Calculated properties

orthorhombic Al8CuRu3(010) (Immm), 12.5 Å thick film
functional: AM05
remark: doubtful: it includes the strain energy of another functional's geometry
surface energy per unit area: 1.9 J/m^2

trigonal Al2NiTi(11-20) (P3m1), 8.4 Å thick film
functional: PBEsol
computed band gap: 0.0 eV

orthorhombic HfMn2O8W(010) (Cmmm), 10.5 Å thick film
functional: r2SCAN
remark: not the ground state
electron affinity χ: 5.6 eV

rhombohedral NiSiTa (R-3m)
functional: MACE-MPA-0 (machine-learned potential)
bulk modulus B: 172 GPa

monoclinic Ir3Ni7 (C2/m), neutral interstitial hydrogen atom, 30 atoms/cell
functional: r2SCAN
density of electronic states g(E) within roughly 0.4 eV on either side of the Fermi level: 1.512 states/eV per atom

L12 Pt3Sn(311) (Pm-3m), 7.2 Å thick film
functional: r²SCAN+D3(BJ)-ATM+SOC
E_vac − E_F: 5.0 eV

rhombohedral AuCoS2 (R-3m), nickel replacing cobalt, 1 out of 7
functional: vdW-DF
remark: doubtful
net μ_spin per cell: 0.259 μB
largest local spin magnetic moment μ_spin: 0.133 μB

C40 CrSi2 (P6222), Bi substituting for Si, 1 in 18
functional: r2SCAN
net μ_spin per cell: 1 μB
largest local spin magnetic moment μ_spin: 0.337 μB

rhombohedral Au3Pt2(10-11) (R-3m), 4.9 Å thick film
functional: PBEsol
density of electronic states g(E) within roughly 0.2 eV on either side of the Fermi level: 0.888 states/eV per atom

tetragonal BaP4Pd2(100) (I4/mmm), 6.8 Å thick film
functional: r²SCAN+rVV10
density of electronic states g(E) within roughly 0.2 eV on either side of the Fermi level: 0.202 states/eV per atom

rhombohedral Al2Mg3Se6 (R3)
functional: HSE06
computed largest gap near E_F: 3.145 eV
computed HOMO-LUMO gap: 3.145 eV

FeNiAu2 (P4mm), Ag substituting for Ni, 1 in 8
functional: BEEF-vdW
remark: doubtful: it includes the strain energy of another functional's geometry
substitutional energy: 0.5 eV

monoclinic HgPoSe2 (C2/m), nanosheet, 2 layers thick
functional: LDA
ionization potential: 5.1 eV

tetragonal Ga2Rh2Sr(100) (I4/mmm), 4.3 Å thick film
functional: SOGGA
remark: doubtful: it includes the strain energy of another functional's geometry
surface energy per unit area: 1.5 J/m^2

tetragonal Bi2U(100) (P4/nmm), 11.0 Å thick film
functional: PET-OMat-S (machine-learned potential)
remark: not the ground state
surface energy per unit area: 0.7 J/m^2

Nb2Ru (I4/mmm), (001) surface, 14.4 Å film
functional: r2SCAN
density of electronic states g(E) within roughly 0.2 eV on either side of the Fermi level: 1.335 states/eV per atom

Cs2KMoCl6 (Fm-3m)
functional: r2SCAN
cell volume per atom: 32 A^3/atom

Mg2Cd2ZnS5 (Cm), Cu substituting for Zn, 1 in 5
functional: PBEsol
substitutional energy: 1.9 eV

M-NbO4Y, hafnium replacing niobium, 1 out of 4
functional: r2SCAN
a-axis lattice constant: 7.106 Å
lattice parameter b: 10.95 Å
unit cell dimension c: 5.121 Å
average of the 4 shortest interatomic distances from the doping site: 2.004 Å
relative change in volume per atom: 0.551 %

hexagonal Au2Sb(0001) (P63/mmc), 17.1 Å thick film
functional: HSE06
remark: doubtful: it includes the strain energy of another functional's geometry
surface energy per unit area: 1.0 J/m^2

Sr6Ga9Al13Zn2 (C222), far pair
functional: optPBE-vdW
density of electronic states g(E) within roughly 0.4 eV on either side of the Fermi level: 0.256 states/eV per atom

rhombohedral F2TlV(11-20) (R-3m), 9.8 Å thick film
functional: HSE06
remark: doubtful: it includes the strain energy of another functional's geometry
surface energy per unit area: 0.6 J/m^2

hexagonal Al5Ba4GaSr (P-6m2), neutral barium vacancy (14-fold site), 33-atom host supercell, chemical potentials taken from the elemental phases
functional: LDA
remark: doubtful: it includes the strain energy of another functional's geometry
defect formation energy: 1.8 eV

monoclinic InS3Sc (Cc), antimony replacing sulfur (next to 2 In and 1 Sc), 1 out of 18
functional: r²SCAN+D3(BJ)
a-axis lattice constant: 3.891 Å
lattice parameter b: 19.52 Å
unit cell dimension c: 6.316 Å
average of the 3 shortest interatomic distances from the doping site: 2.922 Å
relative change in volume per atom: 3.184 %